compound & system & functional & remark & change in adsorption energy from the clean surface (positive if weaker) [eV] \\
\hline
I adatom on Rh(111) with 1.9 MeCp per nm² preadsorbed & cell cross-section 1.57 nm^2 & optB88-vdW//rev-vdW-DF2 & the same calculation in rev-vdW-DF2 missed its lab check on clean surfaces; the clean surface's cell may differ in width & 0.00 \\
SiH(CH3)3 adsorbed on Mo(110) precovered with 2.3 acac per nm² & 1.75 nm² cell, acac: acetylacetonate & r2SCAN+rVV10//rev-vdW-DF2 & the same calculation in rev-vdW-DF2 missed its lab check on clean surfaces; an adsorbed state may be short-lived; it may split as it lands; the layer has a lower arrangement that the search missed; the clean surface's cell may differ in width & 0.08 \\
Ru(acac)2(CO)2 adsorbed on Ru(10-15) precovered with 5.9 NH per nm² & 1.69 nm² cell, acac: acetylacetonate & r2SCAN+rVV10//rev-vdW-DF2 & the same calculation in rev-vdW-DF2 missed its lab check on clean surfaces; an adsorbed state may be short-lived; the search may have missed a lower arrangement of the layer & 1.46 \\
H$_{2}$O$_{2}$ adsorbed on the Ir(111) surface with 3.1 preadsorbed acetylacetonate ligands per nm² & 1.61 nm² cell, acac: acetylacetonate & r2SCAN+rVV10//rev-vdW-DF2 & the same calculation in rev-vdW-DF2 missed its lab check on clean surfaces; the layer has a lower arrangement that the search missed; the search may have missed a lower arrangement of the layer; the clean surface's cell may differ in width; it binds differently on the clean surface & 0.27 \\
SiH3CH3 adsorbed on Si-terminated CoSi2(111) precovered with 2.7 Me-amd per nm² & 1.49 nm² cell, Me-amd: N,N'-dimethylacetamidinate & optB88-vdW//rev-vdW-DF2 & the same calculation in rev-vdW-DF2 missed its lab check on clean surfaces; the layer rearranges into a lower form than its reference; the layer has a lower arrangement that the search missed; the clean surface's cell may differ in width & -0.25 \\
Al(C2H5)3 adsorbed on Al-terminated θ-CuAl2(001) precovered with 1.1 iPr-amd per nm² & 1.83 nm² cell, iPr-amd: N,N'-diisopropylacetamidinate & r2SCAN+rVV10//rev-vdW-DF2 & the same calculation in rev-vdW-DF2 missed its lab check on clean surfaces; the surface itself rearranges; the layer rearranges into a higher form than its reference, and a lower one may exist; the clean surface's cell may differ in width & 0.06 \\
Al(C$_{2}$H$_{5}$)$_{3}$/Al$_{3}$Sc(111) adsorption system (Al/Sc-terminated, 5.2 C$_{2}$H$_{5}$/nm² preadsorbed) & cell cross-section 1.16 nm^2 & rev-vdW-DF2 & this method missed its lab check on clean surfaces; it binds differently on the clean surface & 0.75 \\
Si$_{3}$H$_{8}$ adsorbed on the CH$_{3}$-precovered Si-terminated NbSi$_{2}$(10$\bar{1}$2) surface (7.8 CH$_{3}$/nm²) & cell cross-section 1.53 nm^2 & rev-vdW-DF2 & this method missed its lab check on clean surfaces; the surface itself rearranges; it may split as it lands; an adsorbed state may be short-lived; may include a further rebuilding of the surface; it binds differently on the clean surface & 1.11 \\
Al(CH$_{3}$)$_{3}$* on RuAl(100) (Al-terminated) with 14.9 F per nm² pre-adsorbed & cell cross-section 1.07 nm^2 & optB88-vdW//rev-vdW-DF2 & the same calculation in rev-vdW-DF2 missed its lab check on clean surfaces; the surface itself rearranges; it binds differently on the clean surface & 0.52 \\
Si$_{3}$H$_{8}$ adsorbed on the PF$_{3}$-precovered Si-terminated Mo$_{3}$Si(110) surface (3.7 PF$_{3}$/nm²) & cell cross-section 1.35 nm^2 & optB88-vdW//rev-vdW-DF2 & the same calculation in rev-vdW-DF2 missed its lab check on clean surfaces; the layer rearranges into a higher form than its reference, and a lower one may exist; it may split as it lands & 0.64 \\